Calculated properties

crystal & symmetry & case & functional & remark & result \\
\hline
amorphous indium-zinc oxide (1:2 In:Zn) & - & Zn atom (neighbours O at 1.95, 1.96 and 2.03 Å; H at 1.60 Å; nearest metal Zn at 2.69 Å; 1.6 Å from the defect) at interstitial H (charge -1; as H on metal; nearest metals Zn at 1.6 Å, In at 1.8 Å, Zn at 2.4 Å, Zn at 2.9 Å and Zn at 3.1 Å) & HSE06 on r2SCAN geometries & such values missed their lab check; a learned potential made the glass; usually not the lowest form at this charge & QCC C_Q for Zn-67 -15.1 MHz; electric field gradient asymmetry parameter 0.46 \\
isolated Cl adatom on siloxane-terminated α-quartz SiO$_{2}$(0001) & - & - & PBEsol & the same calculation in r2SCAN+rVV10 missed its lab check on barriers & adatom migration barrier for hopping in the most favourable direction 0.119 eV; hopping diffusion barrier along the second easiest direction 0.119 eV \\
reaction Ti(CH3CH(CH3)O)3(CH3C(CH3)O)* → Ti(CH3CH(CH3)O)3* + CH3C(CH3)O* on Si/Ti-terminated Ti5Si3(0001) & - & - & RPBE//rev-vdW-DF2 & the program warned about an electronic state & energy barrier for the surface reaction from the adsorbed initial state 0.09 eV \\
ordered Hf$_{0.5}$Zr$_{0.5}$O$_{2}$ & Pc & complex of an O vacancy and Zr-site La, at an O site coordinated by 1 Hf and 2 Zr (mean distance 2.11 Å), magnetic moment 0 μB in charge state -1 and 1 μB in charge state -2 & r2SCAN & one charge is never the lowest (negative U); the host also self-traps holes; such values missed their lab check & emission linewidth at 0 K for hole capture by the -2 charge state 0.47 eV \\
m-zirconium oxide & - & Zr-site Rh, charge +1, spin 1, about C1 symmetry, nucleus: Rh with 6 O at 1.82 to 2.14 Å, part of the defect and with the most spin & DD-PBE0 on HSE06 geometries & transition-metal guests' couplings missed their lab check; the orbital term is left out, and may be large & isotropic ¹⁰³Rh hyperfine coupling a 37.2 MHz; anisotropic ¹⁰³Rh hyperfine constant b (A∥ = a + 2b) -10.5 MHz \\
elemental bismuth & R$\bar{3}$m & cleavage along the (11$\bar{2}$0) plane, A7-type, interlayer spacing of 2.27 Å at the cleavage plane & r2SCAN+rVV10 on r2SCAN geometries & not checked against measurements & ideal work of separation W$_{sep}$ to create two unrelaxed surfaces 1.571 J/m^2; rigid-block cohesive strength estimated at the separation of maximum traction in r2SCAN 8.59 GPa \\
germanium-I & - & complex of H in an interstitial position and a lattice vacancy, energetically preferred configuration in each charge state & HSE06 & the spin is unsure & algebraically smallest eigenvalue of P$_{ij}$, the elastic dipole tensor, in the -1 charge state with E$_{F}$ at the valence-band edge (positive if the crystal expands) -6.8 eV; median eigenvalue of P$_{ij}$ for q = -1 and E$_{F}$ = E$_{v}$ (positive = lattice expansion) -6.8 eV; highest principal component of the elastic dipole tensor, P$_{max}$ (charge state -1, Fermi level at the valence band maximum, positive for expansion of the host) 1.3 eV \\
amorphous gallium-zinc oxide (1:1 Ga:Zn) & - & O atom (bonded to 1 Ga and 3 Zn; 2.52 Å from the defect) at an O vacancy (charge +2; the missing O was bonded to 1 Ga and 3 Zn; nearest metals Ga at 2.1 Å, Zn at 2.2 Å, Zn at 2.3 Å, Zn at 2.4 Å and Zn at 3.7 Å) & LAK on r2SCAN geometries & such values missed their lab check; a learned potential made the glass & ¹⁷O quadrupole coupling C_Q (eQV_zz/h) 2.25 MHz \\
hafnon (hafnium orthosilicate) & - & complex of an O vacancy and Hf-site La, in the q = +1 charge state & r2SCAN & such values missed their lab check, which had only other elements; the frozen core may make Hf's shifts 10 to 20% too large & Hf 4f XPS binding energy shift from the pristine host (initial-state approximation, one atom 3.0 Å away from the defect center) 0.47 eV \\
AlSb & F-43m & (100) surface, 18.5 Å slab, with a stepped cut in a cell of 6.18 × 6.18 Å, for the outermost Sb atom & r2SCAN & the clean faces are a reconstruction, which may need heat to form; may depend on the slab's thickness & Bader charge -1.44 e; closest Sb-Al contact 2.513 Å \\
non-crystalline In–Ga–Zn oxide with [In]:[Ga]:[Zn] = 10:1:1 & - & In atom (bonded to 5 O and 1 H; to 5 O without the defect; 2.31 Å from the defect) at an O vacancy holding two H (charge 0; as two H on metals; the missing O was bonded to 2 In and 1 Ga; nearest metals In at 1.8 Å, In at 2.1 Å, Ga at 2.9 Å, In at 3.2 Å and In at 3.5 Å) & r2SCAN & such values missed their lab check, which had only other elements; a learned potential made the glass & nuclear quadrupole interaction constant C_Q(¹¹⁵In) -188 MHz; electric field gradient asymmetry parameter 0.47 \\
Co adatom on freestanding monolayer 1T-SnS$_{2}$ & - & - & rev-vdW-DF2 & at one charge the adatom has sunk in, nearly as a split interstitial; such values missed their lab check & (+2/+1) level relative to the valence band maximum -0.55 eV; (+2/+1) level's depth below the conduction band minimum 2.04 eV; vacuum-referenced (+2/+1) charge transition level -7.50 eV \\
polar orthorhombic (Pca21) ZrO2 with Zn on 3.12% of the cation sites and compensating vacancies on 1.56% of the O sites & - & (001) film at +2% biaxial strain, one quasi-random Zr31ZnO63 cell, uniform polarization reversal through the tetragonal structure & PBEsol & not checked against measurements; the band's highest image may be no saddle; the tetragonal structure is no minimum here, so the path may pass by others & ΔE$_{sw}$ (switching barrier) 29.4 meV per formula unit \\
cluster of 4 Sn atoms on Pt(111) & - & unreacted on the surface & RPBE & the same calculation in r2SCAN+rVV10 missed its lab check & relative energy of the upright or heaped isomer with respect to the flat-lying isomer 2.15 eV \\
dissociation of adsorbed SiH$_{3}$N(CH$_{3}$)$_{2}$ into SiH$_{2}$N(CH$_{3}$)$_{2}$* and H* on the Ni/Si-terminated (111) surface of NiSi at an EtCp precoverage of 1.9 nm⁻² & - & slab area 1.54 × 10⁻¹⁴ cm² per cell & optB88-vdW//rev-vdW-DF2 & the same calculation in rev-vdW-DF2 missed its lab check on clean surfaces' barriers; the saddle has no imaginary mode on a rigid slab; the saddle is mainly another motion than the bond's breaking; the clean surface's cell may differ in width; the clean surface's value is doubtful & TS energy shift, covered minus clean surface, gas-referenced 0.41 eV \\
an O vacancy with added N near the interface of amorphous ZrO2 on amorphous SiO2 & - & 0.3 Å into the amorphous ZrO2 from interface 1 & HISS & one site in one model; the defect moves or rebonds away from this site; includes a wider rearrangement of the stack; the same calculation in HSE06 missed its lab check & (+3/+1) charge transition level above the VBM of amorphous ZrO$_{2}$ 1.85 eV \\
non-crystalline In–Ga–Zn oxide with [In]:[Ga]:[Zn] = 3:2:1 & - & In atom (bonded to 6 O; 3.51 Å from the defect) at an O vacancy holding one H (charge +1; as H on metal; the missing O was bonded to 1 In, 1 Ga and 2 Zn; nearest metals Ga at 1.9 Å, Zn at 2.3 Å, In at 2.5 Å, Zn at 2.6 Å and Ga at 3.2 Å) & r2SCAN & not checked against measurements; a learned potential made the glass; includes a lasting rearrangement of the glass; without the cell's charged background, about 0.2 eV higher per unit of positive charge; with the core hole its sign may differ & initial-state chemical shift of the In 1s binding energy from its mean in the defect-free film 0.01 eV; In 1s binding energy shift without final-state effects, relative to the same atom in the absence of the defect 0.02 eV \\
Ru(0001) (clean) & - & band of the antisymmetric Si-C stretch of CH3 bonded to Ru and Si (one mode per cell) at the reacting site before the step SiMe3* → SiMe2* + Me* (earlier: SiMe3(NMe2) dissociates at its bond to NMe2), computational cell 1.0 nm² in area & PBEsol & such values missed their lab check in r2SCAN+rVV10 & band position (harmonic approximation) 601 cm⁻¹ \\
zinc-blende gallium(III) arsenide & F$\bar{4}$3m & Ga-site Ir, net magnetization 1 μB (q = +1), 2 μB (q = 0) & DD-r2SCAN & the spin is unsure; such barriers missed their lab check, and real ones can be far lower & activation barrier for capture of an electron at charge +1, Marcus model 0.85 eV; Marcus barrier for hole capture in charge state 0 0.32 eV \\
the aqueous oxidation of the Si-H bond of Si(SiH3)F2-H (a cluster model of silicon) by ClO⁻ & - & 3 further explicit waters, etchant at 1 mol/L, multistep oxidation & DLPNO-CCSD(T)/CBS//B3LYP-D4 plus ωB97M-V/SMD solvation & this method missed its lab check; the change with temperature is unreliable; only the oxidant's O transfer was searched, and its Cl transfer may be much faster & log₁₀(k$_{TST}$/s⁻¹) per bond (80 °C, [etchant] = 1 M) 5.2 \\
Cu(100) (clean surface) & - & surface Cu atom (bonded to 8 Cu, and to C and W of the adsorbate; 0.1 Å above the adsorbate-free surface's top heavy atom; one of 4 alike) beside reacted W(CO)6 (split into C5O5W (on Cu) and CO (on Cu)), coverage = 0.99/nm2 & RPBE ΔSCF on r2SCAN+rVV10 geometries & its lab check passed, but had no case like this; other products may be lower & Cu 2p3/2 core-level binding energy relative to E$_{F}$ (calibrated against one experimental peak) 932.79 eV; ΔE$_{B}$(Cu 2p3/2) relative to the substrate line -0.02 eV \\
wurtzite AlN & P63mc & Ca on Al's site next to Zn on Al's site, charge 0, spin 1, about C1 symmetry, nucleus: Al with 4 N at 1.86 to 1.89 Å, 3.99 Å from the atom with the most spin & PBEsol on HSE06 geometries & the isotropic part lacks core polarization & a$_{iso}$(²⁷Al) -9.85 MHz; b(²⁷Al) = (A$_{∥}$ − A$_{iso}$)/2 0.41 MHz \\
one Cu atom filling a single Ni vacancy 1.4 Å beneath the Al-terminated (100) facet of NiAl & - & - & rev-vdW-DF2 & - & Cu height above the topmost atoms of the clean surface -1.47 Å; distance of Cu from the ideal lattice position 0.11 Å; nearest Cu–Al separation 2.51 Å; nearest Cu–Ni separation 2.81 Å; Cu Bader charge -1.33 e; greatest distance moved by a host atom 0.06 Å \\
O vacancy with added H near the interface of amorphous HfO$_{2}$ on monolayer WS$_{2}$ & - & d$_{int}$ = 1.1 Å (in a-HfO$_{2}$, from interface #1) & HSE06+D3(BJ) & one site in one model; the defect moves or rebonds away from this site; a lower structure may be missing; the passivant doesn't stay bonded at the defect; includes a wider rearrangement of the stack; not checked against measurements & binding energy (positive if bound) relative to interstitial H 5.6 Å into the amorphous HfO2 (Fermi level at the VBM of monolayer WS2) -0.25 eV; binding energy (positive if bound) relative to interstitial H 5.6 Å into the amorphous HfO2 (Fermi level at mid-gap of monolayer WS2) -0.25 eV \\